According to HSE06, In substituting for Au (site 1 of 2) in Ba8RhAu4 (R-3m) (1 in 8) (remark: doubtful: it includes the strain energy of another functional's geometry) has a ΔE$_{sub}$ of 1.01 eV.

According to HSE06, the (11-20) surface of WC-type HfS (P-6m2) (6.7 Å film) has a density of electronic states g(E) within roughly 0.2 eV on either side of the Fermi level of 0.356 states/eV per atom.

At the SevenNet-l3i5 (machine-learned potential) level, CrPt$_{12}$V$_{3}$ (Im-3m) shows an atomic volume of 15.1 Å³ per atom.

At the HSE06 level, the (10-11) surface of Ag$_{2}$Ti (P6/mmm) (4.5-Å-thick slab) shows a density of electronic states g(E) within roughly 0.2 eV on either side of the Fermi level of 0.551 states/eV per atom.